Simulation summary

MgHg2ZnTe4 (Pmm2) by GGA-PBEsol (remark: doubtful: the gap is so narrow that the bands may be inverted) -> CBM effective mass 0.03 mₑ
Sr2HfSnO6 (C2/m) by AM05 -> CBM effective mass 0.39 mₑ
BeS2 (Cccm), biaxially strained by +4.5% in the (001) plane by SCAN -> CBM effective mass 0.43 mₑ
Cs3Rb3O2Br2 (Fmmm), biaxially strained by -1.5% in the (001) plane by GGA-PBE -> CBM effective mass 0.33 mₑ